r2SCAN+rVV10 run on Hf(NMe2)4 adsorbed on bare IrO2(110), coverage 0.83 per nm², reacted: split into HfC8H23N4 (on Ir and O) and H (on Ir), 1 C-H bond opened (remark: the thin slab distorts) finished: shortest adsorbate–surface Hf–Ir distance = 2.71 Å, shortest adsorbate–surface Hf–O distance = 2.14 Å, shortest adsorbate–surface N–Ir distance = 2.10 Å, shortest adsorbate–surface H–Ir distance = 1.58 Å